| compound | space group | case | method | remark | result |
|---|---|---|---|---|---|
| ordered PbZr0.5Ti0.5O3 | R3m, rhombohedral | Co-on-Ti substitution | DD-RSH-CAM | this method missed its lab check on levels | E_ZPL (electron capture, initial charge -1) 2.86 eV; Franck-Condon shift dFC for capture of an electron by a center of charge -1 1.13 eV; average phonon energy for electron capture in charge state -1 76 meV; classical barrier for electron capture by multiphonon emission at a center of charge -1 0.67 eV; luminescence peak if a centre of charge -1 captures an electron radiatively 1.74 eV; free-to-bound emission linewidth at 300 K (electron capture in charge state -1) 0.72 eV |
| indium gallium oxide (amorphous, 2 In per 1 Ga) | - | O atom (neighbours Ga at 1.85 Å (which has 4 O), In at 2.24 Å (5 O), In at 2.34 Å (5 O), In at 2.54 Å (6 O); 2.3 Å from the defect) at an O vacancy holding one H (charge +1; as H on metal; the missing O was bonded to 2 In and 2 Ga; nearest metals Ga at 1.8 Å, In at 2.2 Å, Ga at 2.3 Å, In at 2.4 Å and Ga at 3.4 Å) | DFT-r2SCAN | such values missed their lab check; a learned potential made the glass; the structure isn't a minimum in HSE06 | C_Q(¹⁷O) -3.24 MHz; asymmetry parameter of the nuclear quadrupole interaction 0.75 |
| Ni | Fm-3m, cubic | freestanding 1.73 nm (100) film, 10-layer slab | RPBE on rescaled PBEsol geometries | a lower magnetic state may have been missed | largest local magnetic moment on any atom 0.74 μ_B; min. on-site moment μ_min (negative if antiparallel to μ_max) 0.64 μ_B; summed site magnetic moments Σm_i per 10-atom cell 6.74 μ_B |
| rhombohedral YOF | - | Ni interstitial defect | DFT-HSE06 | a lower state may be missing; this method missed its lab check | lowest stable charge state q -2 e |
| amorphous InGaZnO4 | - | O atom (bonded to 2 In and 2 Zn; 3.22 Å from the defect) at an O vacancy with one H 3.5 Å away (charge -1; as H on metal; the missing O was bonded to 3 In and 1 Ga; the metals nearest to the vacant site are In at 1.6 Å, In at 1.8 Å, In at 2.2 Å, Zn at 3.5 Å and Ga at 3.6 Å) | DFT-r2SCAN | such values missed their lab check; a learned potential made the glass; metals trap two of the electrons, and in HSE06 such forms are almost never as stable as charge +1 | C_Q(¹⁷O) -2.38 MHz; asymmetry parameter of the nuclear quadrupole interaction 0.66 |
| hydroxylated monoclinic HfO2(-111), with 2.3 terminal OH and 2.3 bridging OH per nm² | - | band of the torsion of OH bonded to Hf (mixed with the Hf-O stretch of OH bonded to Hf; one mode per cell) at the reacting site before the step OH* + MeSO3H → O3SMe* + H2O, 1.3 nm² cell | r2SCAN+rVV10 | not checked against measurements | IR intensity per cell with the field normal to the surface 61 km/mol |
| gas-phase reaction Mo(iPr-amd)3 + NH3 → Mo(NH2)(iPr-amd)2 + HiPr-amd | - | iPr-amd: N,N'-diisopropylacetamidinato | transition-state theory on PBE0-D3(BJ) | not checked against measurements; the saddle lies below the separated products; a ground state's spin is unsure; the barrier from the reactants' complex may be much higher | log10 of the pseudo-first-order rate constant in s⁻¹ at 100 Pa of co-reactant and 200 °C -0.6; log10 of the pseudo-first-order rate constant in s⁻¹ at 100 Pa of co-reactant and 300 °C 0.4; log10 of the pseudo-first-order rate constant in s⁻¹ at 100 Pa of co-reactant and 400 °C 0.7 |
| bare Pt(111) facet | - | reaction Ni(CO)4 → Ni(CO)3* + CO* (dissociative adsorption), A = 1.07 nm² per surface cell | rev-vdW-DF2//r2SCAN+rVV10 | r2SCAN+rVV10 missed its lab check on barriers; its electronic state is in doubt | activation energy from the adsorbed state 0.04 eV; saddle-point energy relative to the separated reactants -2.74 eV; activation energy of the reverse reaction 0.32 eV |